Calculated properties

Formula & System & Functional & Remark & Calculated E$_{g}$(Γ) at the transition state [eV] & Calculated E$_{g}$ (supercell, Γ, product state) [eV] \\
\hline
bridged organosilica glass (SiCOH) with 25% CH$_{2}$ and 75% O bridges (simulated as Si$_{32}$C$_{16}$O$_{48}$H$_{32}$) & reaction Si-O + HF → Si-F + H-O of one molecule with one Si-O bond, at one 1.62 Å bond picked for a low transition state, with the attacked Si bonded to 3 O and 1 C, and the leaving O to 2 Si at an angle of 127° to the bond & PBE0-D3(BJ) on r2SCAN+rVV10 geometries & the glass is a bond-switching model; the attacked bond doesn't fully break & 7.16 & 7.07 \\
amorphous HfAl2O5 & reaction Al-O + H2O → Al-OH + H-O of one molecule with one Al-O bond, at one 1.75 Å bond picked as typical, with the attacked Al bonded to 4 O, and the leaving O to 1 Al and 2 Hf at angles of 96° and 126° to the bond & r2SCAN+rVV10 & a learned potential made the glass; the attacked bond doesn't fully break & 4.42 & 4.49 \\